crystal, system, theory, remark, angle of the motion from a ⟨111⟩ direction (for the defect's P with the longer distance to its nearest P) [degrees]
InP, "P–P defect pair (P_{In}–P_{In}), charge +2, Cs symmetry, local vibrational mode: the highest of 12 found about its light atoms, shared by the defect's P and P", r²SCAN, "the defect has a further local mode, which wasn't calculated; further local modes may be missing; may depend on the cell's size and k-points", 3